Relaxed structures from a DFT study of Co on C's site at the 30° Shockley partial in C (Fd-3m)

They can include metastable forms and reference structures, such as a clean host or a free molecule. Learned potentials proposed many of the starting structures, and made any amorphous part.

The defect in the dipole's cell (C575Co, net moment 1 μB), relaxed in r2SCAN:
576
Lattice="13.4648 -12.3769 0.6472 12.7765 12.3769 -0.4994 0 0 10.0687" pbc="T T T"
C 7.861 5.919 -0.176
C 10.813 3.853 -0.057
C 16.618 4.382 -0.077
C 12.256 5.908 -0.054
C 16.607 5.913 -0.087
C 9.331 6.43 -0.109
C 18.049 6.432 -0.13
C 9.342 7.981 -0.091
C 9.401 1.786 -0.023
C 13.776 1.802 0.011
C 10.848 2.312 -0.017
C 15.211 2.322 -0.013
C 15.18 3.861 -0.045
C 12.267 4.368 -0.045
C 13.71 6.42 -0.05
C 13.718 7.959 -0.035
C 10.817 8.485 -0.042
C 15.169 8.469 -0.044
C 10.854 10.026 0.008
C 15.191 10.008 -0.008
C 12.327 10.541 0.032
C 8.114 -0.289 0.133
C 12.399 -0.257 0.085
C 9.506 0.243 0.076
C 8.139 -1.85 0.206
C 18.385 -4.358 0.309
C 6.732 -3.94 0.311
C 6.732 -2.453 0.303
C 5.277 -4.428 0.373
C 19.858 -3.828 0.379
C 19.856 -2.252 0.361
C 3.849 -1.86 0.468
C 21.376 -1.772 0.605
C 3.883 -0.282 0.56
C 2.502 0.249 0.623
C 2.627 1.815 0.742
C 25.876 -0.271 0.762
C 24.456 0.26 0.799
C 4.129 2.317 0.805
C 21.502 -0.221 0.87
C 4.161 3.864 0.864
C 21.664 2.385 0.991
C 21.677 3.909 1.006
C 5.645 4.359 0.978
C 7.126 6.446 1.044
C 20.228 1.903 1.113
C 8.608 3.844 1.14
C 18.784 4.412 1.108
C 18.776 5.931 1.104
C 6.024 -0.435 1.202
C 7.182 1.746 1.155
C 15.949 1.812 1.247
C 8.638 2.297 1.188
C 17.376 2.341 1.2
C 13.003 3.855 1.224
C 17.349 3.878 1.168
C 10.071 4.366 1.179
C 14.449 4.371 1.214
C 10.063 5.913 1.168
C 14.437 5.908 1.204
C 11.527 6.424 1.2
C 15.883 6.422 1.184
C 11.538 7.967 1.218
C 15.887 7.953 1.194
C 13 8.477 1.234
C 14.58 -0.253 1.332
C 18.892 -0.207 1.312
C 11.658 0.256 1.333
C 16.011 0.269 1.304
C 11.594 1.797 1.266
C 13.037 2.315 1.258
C 13.034 10.018 1.277
C 14.492 10.533 1.279
C 11.745 -10.548 1.383
C 13.204 -10.035 1.384
C 13.235 -8.489 1.428
C 14.7 -7.973 1.448
C 11.799 -5.911 1.444
C 11.788 -4.369 1.448
C 13.237 -3.854 1.441
C 13.202 -2.313 1.407
C 10.286 -1.807 1.416
C 14.646 -1.795 1.399
C 10.226 -0.266 1.359
C 7.345 0.205 1.351
C 10.345 -7.963 1.468
C 10.347 -6.428 1.476
C 14.715 -6.426 1.467
C 16.184 -5.916 1.497
C 16.173 -4.367 1.486
C 8.882 -3.879 1.494
C 17.637 -3.845 1.526
C 8.859 -2.341 1.463
C 17.603 -2.297 1.478
C 6.007 -1.908 1.55
C 19.058 -1.749 1.509
C 20.213 0.431 1.461
C 19.126 -6.45 1.619
C 7.447 -5.936 1.556
C 7.446 -4.415 1.554
C 20.6 -4.364 1.687
C 4.555 -3.916 1.657
C 4.571 -2.393 1.672
C 22.081 -3.87 1.8
C 4.735 0.213 1.794
C 22.111 -2.325 1.859
C 23.611 -1.826 1.921
C 1.782 -0.277 1.863
C 0.363 0.247 1.895
C 23.734 -0.264 2.038
C 22.353 0.271 2.103
C 4.863 1.766 2.06
C 22.384 1.849 2.194
C 6.385 2.248 2.304
C 6.386 3.824 2.287
C 20.952 4.421 2.288
C 7.86 5.919 2.341
C 19.501 2.449 2.36
C 19.498 3.936 2.352
C 7.859 4.355 2.357
C 16.622 4.382 2.44
C 16.61 5.914 2.43
C 9.329 6.43 2.409
C 18.054 6.432 2.388
C 9.341 7.983 2.428
C 18.123 0.289 2.53
C 9.393 1.784 2.497
C 13.779 1.803 2.527
C 18.095 1.85 2.458
C 10.845 2.309 2.501
C 15.215 2.322 2.504
C 10.812 3.852 2.461
C 15.182 3.86 2.472
C 12.267 4.367 2.473
C 12.256 5.909 2.464
C 13.711 6.421 2.467
C 13.72 7.961 2.482
C 10.815 8.485 2.477
C 15.174 8.472 2.473
C 10.851 10.027 2.528
C 15.204 10.012 2.507
C 13.912 -10.569 2.623
C 12.407 -0.256 2.6
C 16.731 -0.239 2.588
C 9.468 0.243 2.607
C 13.84 0.261 2.58
C 12.323 10.539 2.553
C 11.042 -10.024 2.668
C 15.384 -10.039 2.655
C 11.063 -8.483 2.705
C 15.42 -8.491 2.709
C 12.513 -7.976 2.694
C 12.523 -6.425 2.695
C 9.605 -5.919 2.741
C 13.988 -5.905 2.718
C 9.612 -4.383 2.739
C 13.976 -4.365 2.71
C 15.432 -3.85 2.721
C 11.051 -3.844 2.7
C 11.023 -2.313 2.672
C 15.394 -2.309 2.682
C 8.117 -1.833 2.727
C 12.463 -1.798 2.653
C 16.84 -1.783 2.688
C 8.023 -0.299 2.661
C 16.901 -7.987 2.756
C 8.17 -6.438 2.788
C 16.93 -6.432 2.769
C 18.395 -5.922 2.838
C 18.39 -4.357 2.824
C 6.714 -3.898 2.833
C 6.7 -2.353 2.824
C 5.275 -4.42 2.891
C 19.862 -3.831 2.893
C 19.864 -2.264 2.875
C 3.884 -1.86 2.982
C 21.396 -1.784 3.109
C 3.987 -0.302 3.065
C 2.548 0.243 3.123
C 20.267 0.426 3.171
C 25.865 -0.273 3.289
C 21.577 -0.232 3.319
C 24.442 0.254 3.325
C 2.638 1.809 3.254
C 4.133 2.309 3.317
C 4.165 3.861 3.379
C 20.251 1.898 3.535
C 21.67 2.387 3.488
C 21.679 3.909 3.516
C 5.647 4.358 3.494
C 18.785 4.412 3.636
C 18.779 5.932 3.63
C 7.125 6.446 3.563
C 7.16 1.739 3.682
C 8.631 2.29 3.707
C 17.375 2.342 3.723
C 8.604 3.841 3.658
C 13.003 3.855 3.741
C 17.35 3.879 3.692
C 10.069 4.364 3.696
C 14.449 4.37 3.73
C 10.062 5.911 3.685
C 14.437 5.907 3.721
C 11.527 6.423 3.716
C 15.883 6.42 3.702
C 11.538 7.966 3.734
C 15.886 7.951 3.713
C 18.97 -0.204 3.762
C 11.663 0.254 3.842
C 16.006 0.271 3.831
C 11.595 1.797 3.782
C 15.949 1.814 3.769
C 13.038 2.315 3.774
C 13.001 8.476 3.751
C 13.036 10.017 3.792
C 14.494 10.533 3.792
C 11.735 -10.563 3.901
C 13.206 -10.062 3.889
C 13.228 -8.528 3.934
C 11.726 -5.865 3.863
C 13.204 -2.31 3.924
C 10.289 -1.811 3.929
C 14.649 -1.79 3.917
C 10.234 -0.267 3.868
C 14.578 -0.25 3.856
C 7.269 0.203 3.936
C 10.342 -7.971 3.98
C 14.698 -7.972 3.972
C 10.334 -6.429 3.983
C 14.75 -6.409 3.976
C 16.212 -5.91 4.002
C 11.783 -4.357 3.955
C 16.187 -4.353 4.001
C 8.885 -3.881 4.006
C 13.245 -3.848 3.957
C 17.647 -3.837 4.04
C 8.862 -2.343 3.975
C 17.615 -2.286 3.992
C 19.083 -1.74 4.016
C 19.125 -6.45 4.136
C 7.452 -5.936 4.068
C 7.449 -4.416 4.062
C 20.598 -4.363 4.206
C 4.551 -3.92 4.179
C 4.561 -2.4 4.208
C 5.982 -1.905 4.16
C 22.077 -3.868 4.321
C 22.105 -2.319 4.382
C 23.599 -1.822 4.445
C 1.793 -0.277 4.37
C 0.372 0.248 4.406
C 4.656 0.219 4.378
C 5.968 -0.433 4.525
C 23.685 -0.262 4.574
C 22.239 0.281 4.633
C 4.842 1.775 4.588
C 22.335 1.826 4.715
C 6.378 2.26 4.825
C 6.382 3.828 4.806
C 20.959 4.414 4.807
C 19.536 2.35 4.875
C 19.52 3.895 4.866
C 7.859 4.356 4.875
C 7.859 5.919 4.859
C 16.609 5.913 4.947
C 9.33 6.43 4.925
C 18.053 6.432 4.905
C 9.342 7.981 4.944
C 18.218 0.302 5.037
C 9.402 1.785 5.011
C 13.777 1.802 5.045
C 18.12 1.834 4.971
C 10.848 2.311 5.017
C 15.212 2.322 5.022
C 10.813 3.853 4.978
C 15.181 3.861 4.989
C 12.267 4.368 4.99
C 16.62 4.382 4.957
C 12.256 5.908 4.981
C 13.71 6.42 4.985
C 13.718 7.959 5
C 10.817 8.484 4.993
C 15.169 8.469 4.99
C 10.854 10.025 5.043
C 15.192 10.007 5.027
C 13.916 -10.565 5.143
C 12.4 -0.259 5.119
C 16.777 -0.234 5.092
C 9.508 0.24 5.111
C 13.833 0.26 5.099
C 12.327 10.539 5.067
C 10.999 -10.067 5.19
C 15.386 -10.04 5.17
C 11.028 -8.544 5.222
C 15.423 -8.492 5.222
C 12.459 -8.203 5.202
Co 12.618 -6.479 5.235
C 14.207 -5.783 5.249
C 14.025 -4.317 5.231
C 11.053 -3.86 5.228
C 15.463 -3.805 5.24
C 11.023 -2.321 5.195
C 15.415 -2.284 5.199
C 8.141 -1.852 5.24
C 12.461 -1.801 5.172
C 16.858 -1.768 5.203
C 8.115 -0.291 5.168
C 16.903 -7.988 5.272
C 8.178 -6.436 5.311
C 16.928 -6.433 5.293
C 9.622 -5.917 5.269
C 9.614 -4.384 5.259
C 18.388 -4.356 5.343
C 6.734 -3.941 5.346
C 6.733 -2.454 5.337
C 18.393 -5.922 5.359
C 5.278 -4.429 5.408
C 19.859 -3.828 5.413
C 19.857 -2.252 5.397
C 3.849 -1.861 5.502
C 21.375 -1.775 5.641
C 3.883 -0.282 5.595
C 2.501 0.248 5.658
C 25.875 -0.273 5.798
C 24.454 0.253 5.836
C 2.626 1.814 5.777
C 4.128 2.317 5.84
C 21.499 -0.226 5.906
C 4.162 3.864 5.899
C 21.66 2.38 6.028
C 21.676 3.907 6.044
C 5.646 4.359 6.013
C 18.786 4.412 6.143
C 18.779 5.931 6.14
C 7.126 6.446 6.08
C 6.024 -0.436 6.236
C 7.182 1.746 6.19
C 20.227 1.902 6.15
C 8.638 2.296 6.222
C 17.377 2.342 6.235
C 8.608 3.844 6.174
C 17.351 3.878 6.203
C 10.071 4.365 6.213
C 14.449 4.371 6.248
C 10.063 5.913 6.203
C 14.437 5.907 6.239
C 11.527 6.423 6.234
C 15.884 6.421 6.219
C 15.888 7.953 6.228
C 18.893 -0.205 6.348
C 16.013 0.273 6.339
C 11.594 1.797 6.301
C 15.95 1.814 6.282
C 13.037 2.315 6.292
C 13.003 3.855 6.258
C 11.538 7.967 6.252
C 13 8.477 6.269
C 13.034 10.019 6.312
C 14.491 10.533 6.314
C 11.739 -10.561 6.421
C 13.207 -10.058 6.431
C 13.205 -2.309 6.445
C 14.651 -1.788 6.435
C 10.227 -0.268 6.395
C 14.582 -0.249 6.368
C 7.345 0.204 6.386
C 11.659 0.254 6.368
C 13.23 -8.517 6.47
C 10.342 -7.971 6.508
C 14.701 -7.97 6.474
C 10.333 -6.426 6.53
C 14.759 -6.406 6.514
C 11.784 -4.355 6.5
C 16.188 -4.355 6.527
C 8.884 -3.88 6.53
C 13.247 -3.845 6.481
C 8.86 -2.342 6.499
C 17.609 -2.292 6.514
C 10.287 -1.81 6.453
C 19.061 -1.747 6.546
C 20.213 0.43 6.499
C 7.451 -5.935 6.594
C 11.727 -5.859 6.612
C 16.217 -5.911 6.551
C 7.448 -4.415 6.59
C 17.644 -3.84 6.564
C 6.007 -1.908 6.584
C 19.125 -6.45 6.657
C 20.599 -4.364 6.723
C 4.556 -3.917 6.691
C 4.571 -2.393 6.706
C 22.08 -3.871 6.836
C 4.735 0.213 6.829
C 22.111 -2.326 6.895
C 1.782 -0.276 6.899
C 0.363 0.248 6.938
C 23.611 -1.826 6.957
C 23.734 -0.263 7.076
C 22.354 0.271 7.138
C 4.863 1.765 7.094
C 22.385 1.85 7.231
C 6.385 2.248 7.339
C 6.386 3.824 7.322
C 20.952 4.422 7.327
C 19.501 2.449 7.397
C 19.499 3.936 7.388
C 7.859 4.355 7.392
C 7.86 5.919 7.377
C 9.33 6.43 7.443
C 18.054 6.432 7.422
C 9.393 1.784 7.531
C 18.095 1.85 7.494
C 10.845 2.309 7.536
C 15.215 2.322 7.539
C 10.812 3.852 7.495
C 15.182 3.861 7.506
C 12.267 4.367 7.507
C 16.622 4.382 7.474
C 12.256 5.908 7.498
C 16.61 5.914 7.464
C 13.711 6.421 7.502
C 9.341 7.983 7.463
C 13.72 7.961 7.516
C 10.815 8.485 7.512
C 15.174 8.472 7.507
C 15.204 10.013 7.542
C 12.406 -0.256 7.636
C 16.732 -0.238 7.624
C 9.468 0.243 7.641
C 13.84 0.262 7.616
C 18.123 0.289 7.566
C 13.779 1.803 7.562
C 10.851 10.028 7.563
C 12.323 10.541 7.588
C 13.912 -10.567 7.671
C 11.043 -10.023 7.707
C 15.384 -10.038 7.69
C 11.064 -8.481 7.743
C 15.421 -8.49 7.738
C 12.513 -7.972 7.735
C 13.977 -4.364 7.747
C 11.023 -2.312 7.718
C 15.395 -2.308 7.719
C 12.463 -1.796 7.691
C 16.841 -1.783 7.724
C 8.023 -0.299 7.696
C 16.902 -7.987 7.791
C 8.171 -6.437 7.834
C 12.525 -6.421 7.77
C 16.932 -6.431 7.818
C 9.606 -5.918 7.798
C 13.991 -5.903 7.758
C 9.612 -4.382 7.779
C 11.051 -3.843 7.756
C 15.434 -3.849 7.76
C 8.117 -1.833 7.762
C 18.396 -5.923 7.882
C 5.275 -4.42 7.926
C 18.391 -4.357 7.863
C 6.714 -3.898 7.867
C 19.863 -3.831 7.931
C 6.7 -2.353 7.858
C 19.865 -2.263 7.911
C 3.884 -1.86 8.016
C 21.397 -1.782 8.146
C 3.988 -0.302 8.099
C 2.549 0.244 8.158
C 20.269 0.428 8.209
C 25.865 -0.27 8.327
C 2.639 1.81 8.288
C 21.581 -0.227 8.356
C 24.445 0.261 8.363
C 4.134 2.309 8.352
C 4.164 3.861 8.413
C 21.674 2.393 8.525
C 5.647 4.358 8.529
C 20.254 1.9 8.573
C 21.682 3.913 8.554
C 7.126 6.446 8.599
C 7.16 1.739 8.716
C 8.631 2.291 8.741
C 8.604 3.841 8.692
C 17.349 3.878 8.727
C 10.07 4.364 8.731
C 18.784 4.412 8.671
C 10.063 5.911 8.72
C 18.776 5.932 8.666
C 15.882 6.421 8.736
C 15.886 7.951 8.747
C 18.969 -0.205 8.798
C 11.595 1.798 8.816
C 15.948 1.812 8.804
C 13.037 2.315 8.808
C 17.374 2.341 8.758
C 13.003 3.855 8.775
C 14.449 4.37 8.765
C 14.436 5.907 8.755
C 11.527 6.423 8.751
C 11.539 7.966 8.769
C 13.002 8.476 8.785
C 13.036 10.018 8.826
C 14.494 10.535 8.827
C 11.742 -10.548 8.94
C 13.202 -10.033 8.941
C 10.233 -0.264 8.904
C 14.576 -0.252 8.892
C 11.662 0.256 8.877
C 16.004 0.269 8.866
C 13.235 -8.487 8.981
C 10.347 -7.96 9.021
C 14.7 -7.971 8.997
C 10.349 -6.426 9.035
C 14.716 -6.424 9.019
C 11.8 -5.91 9.029
C 11.788 -4.368 9.007
C 16.175 -4.364 9.04
C 8.883 -3.879 9.043
C 13.237 -3.853 8.996
C 8.861 -2.341 9.011
C 13.202 -2.312 8.961
C 17.611 -2.291 9.028
C 10.287 -1.806 8.966
C 14.645 -1.795 8.953
C 7.269 0.203 8.97
C 7.447 -5.936 9.106
C 16.185 -5.914 9.051
C 7.447 -4.416 9.098
C 17.641 -3.842 9.078
C 19.081 -1.741 9.052
C 19.126 -6.45 9.174
C 20.599 -4.362 9.241
C 4.551 -3.92 9.213
C 4.56 -2.4 9.242
C 5.981 -1.905 9.195
C 22.078 -3.867 9.356
C 22.106 -2.316 9.417
C 1.793 -0.275 9.404
C 4.656 0.219 9.412
C 0.372 0.253 9.44
C 23.6 -1.819 9.479
C 5.968 -0.433 9.559
C 23.689 -0.255 9.609
C 4.842 1.775 9.623
C 22.25 0.294 9.668
C 22.352 1.851 9.75
C 6.382 3.827 9.84
C 20.957 4.414 9.841
C 6.378 2.26 9.859
C 19.535 2.349 9.909
C 19.518 3.894 9.9
C 7.859 4.356 9.909
C 18.118 1.831 10.005
C 16.77 -0.242 10.127
C 13.832 0.26 10.133
C 18.214 0.297 10.072
C 13.914 -10.555 10.179
C 11.032 -10.024 10.224
C 15.387 -10.038 10.205
C 11.022 -2.318 10.23
C 15.395 -2.309 10.233
C 12.459 -1.8 10.207
C 16.847 -1.784 10.238
C 11.061 -8.481 10.26
C 15.423 -8.492 10.256
C 12.516 -7.97 10.25
C 16.9 -7.989 10.306
C 8.175 -6.436 10.345
C 12.527 -6.426 10.267
C 16.916 -6.434 10.326
C 9.621 -5.918 10.303
C 13.985 -5.911 10.272
C 9.613 -4.383 10.294
C 13.974 -4.368 10.262
C 11.054 -3.858 10.262
C 15.431 -3.852 10.274
C 18.388 -5.923 10.393
